With HSE06 ΔSCF on r2SCAN geometries, we obtain for the vacancy-N pair (VO–NO) in InGaZnO4 (IGZO) [P2/m, monoclinic] (Ga and Zn ordered in rows, charge +1, on the O site with 2 Ga at 1.88 to 2.15 Å and 2 Zn at 1.97 Å, atom: Ga with 3 O at 1.89 Å and 1 N at 1.90 Å, 1.9 Å from the defect) (remark: such values missed their lab check, which had only other elements) a change in gallium 2p binding energy from its perfect-crystal value of 0.41 eV.